Calculated properties

r2SCAN gives an O atom (bonded to 3 In and 1 Ga; 2.52 Å from the defect) at an O vacancy holding one H (charge -1; as H on metal; the missing O was bonded to 2 In and 1 Ga; nearest metals Ga at 1.7 Å, In at 1.8 Å, In at 2.2 Å, Ga at 3.3 Å and Zn at 3.5 Å) in InGaZnO4 quenched into the amorphous state at 3 K ps⁻¹ (remark: not checked against measurements; a learned potential made the glass; it may ionize in a larger cell; metals trap two of the electrons, and in HSE06 such forms are almost never as stable as charge +1; without the cell's charged background, about 0.2 eV higher per unit of positive charge; with the core hole its sign may differ) an initial-state O 1s core-level shift (CLS) from the mean O binding energy in the defect-free film of -0.15 eV and an initial-state O 1s core-level binding energy shift relative to the same atom in the defect-free structure of -0.37 eV.